compound; space group; case; method; remark; Seebeck coefficient S at T = 600 K and doping concentration 1e+18 cm⁻³ [uV/K]; Seebeck coefficient S at T = 600 K and doping concentration 1e+19 cm⁻³ [uV/K]; Seebeck coefficient S at T = 600 K and doping concentration 1e+20 cm⁻³ [uV/K]; Seebeck coefficient S at T = 600 K and doping concentration 1e+21 cm⁻³ [uV/K]
Ba2SrGa2As4; C2/m; conduction electrons; r2SCAN with spin–orbit coupling; The undoped crystal's own electrons and holes change the coefficient by 10 μV/K or more up to 10¹⁸ per cm³ at 300 K, up to 10¹⁹ at 600 K and up to 10²⁰ at 900 K, and the second set's often at heavier doping and lower temperature too. Those values hang on the gap, and on giving electrons and holes the same relaxation time. r2SCAN usually makes a gap too narrow. HSE06 gives these bands a gap of 0.44 eV; -99; -162; -170; -25
NaLi3Si6; Pnma; holes; HSE06 with spin–orbit coupling; -; 252; 310; 135; 36
Ca2GeSe3; Immm; conduction electrons; r2SCAN with spin–orbit coupling; -; -580; -382; -190; -58
6R-CaSi2; R-3m; holes; r2SCAN with spin–orbit coupling; The undoped crystal's own electrons and holes change the coefficient by 10 μV/K or more up to 10²¹ per cm³ at 300 K, up to 10²¹ at 600 K and up to 10²¹ at 900 K, and the second set's often at heavier doping and lower temperature too. Those values, of which some even have their sign reversed, hang on the overlap, and on giving electrons and holes the same relaxation time. r2SCAN can close a real gap. HSE06 gives these bands no gap; -20; -20; -21; -20